Q: What does r2SCAN+U give for FrNi(CO3)2 (No. 148)?
A: The m(Ni) is 1.57 Bohr magnetons and the m(O) is -0.07 Bohr magnetons.

Task: estimate the DFT (r2SCAN) result for CoRh2Ge4 (No. 12).
Answer: electric field gradient (EFG) Vzz at cobalt nuclei -1.55 ×10²¹ V/m², cobalt electric field gradient (EFG) asymmetry parameter 0.26, Co quadrupolar coupling constant CQ (absolute value) 15.7 MHz, Co NQR frequency ν_NQR (highest line) 3.34 MHz, electric field gradient (EFG) Vzz at rhodium nuclei 5.30 ×10²¹ V/m² and rhodium electric field gradient (EFG) asymmetry parameter 0.46

Q: What does DFT (r2SCAN) give for TaCr2 (P63/mmc)?
A: The volume-normalised absorption cross-section of a small spherical particle in water over 400–700 nm is 7.5 μm²/μm³ and the volume-normalised absorption cross-section of a small spherical particle in water over 700–1350 nm is 3.1 μm²/μm³.

Task: estimate the r2SCAN+U+rVV10 result for PbMgMn2Cl8 (No. 10).
Answer: effective mass of holes in the [10−1] direction 0.59 m_0, hole effective mass along b 1.1 m_0 and effective hole mass 3° away from the [101] direction 20 m_0

Q: What does r2SCAN+U give for beta-NaVO(PO4)?
A: The mean Bader basin volume V_Bader of Na is 7.5 Å³, the mean Bader basin volume V_Bader of V is 7.2 Å³, the mean Bader basin volume V_Bader of P is 2.8 Å³ and the mean Bader basin volume V_Bader of O is 14.7 Å³.

Q: What does DFT (r2SCAN) give for MoZn3 (No. 65)?
A: The E_form is 0.03 eV atom⁻¹.

Task: estimate the DFT (r2SCAN) result for Y6RhP2S3 (No. 12).
Answer: E_form -1.90 eV atom⁻¹

Q: What does DFT (r2SCAN) give for LaCoIn5 (P4/mmm)?
A: The electric field gradient (EFG) Vzz at lanthanum nuclei is 1.55 ×10²¹ V/m², the lanthanum electric field gradient (EFG) asymmetry parameter is 0.00, the La quadrupolar coupling constant CQ (absolute value) is 7.74 MHz, the La NQR frequency ν_NQR (highest line) is 1.66 MHz, the electric field gradient (EFG) Vzz at cobalt nuclei is -0.51 ×10²¹ V/m² and the cobalt electric field gradient (EFG) asymmetry parameter is 0.00.